a-InGaZnO4 model prepared by cooling at 3 K/ps, O atom (bonded to 2 In, 1 Ga and 1 Zn; 3.65 Å from the defect) at an O vacancy holding one H (charge +1; as H on metal; the missing O was bonded to 1 Ga and 3 Zn; nearest metals Ga at 1.8 Å, Zn at 1.9 Å, Zn at 2.9 Å, Zn at 3.1 Å and Ga at 3.3 Å); LAK on r2SCAN geometries (remark: such values missed their lab check; a learned potential made the glass; includes a lasting rearrangement of the glass); quadrupole coupling C_Q of ¹⁷O 2.05 MHz
amorphous In-Ga-Zn oxide (In:Ga:Zn = 5:1:6), O atom (bonded to 1 In and 3 Zn; 3.86 Å from the defect) at interstitial H (charge -1; as H on metal; nearest metals Zn at 1.9 Å, In at 2.0 Å, In at 2.2 Å, Zn at 3.2 Å and Ga at 3.3 Å); HSE06 on r2SCAN geometries (remark: such values missed their lab check; a learned potential made the glass; usually not the lowest form at this charge); quadrupole coupling C_Q of ¹⁷O -2.67 MHz